- trigonal NbWCN [P3m1, #156], under 3 GPa pressure: DFT-PBEsol cell volume per atom 10.5 A^3/atom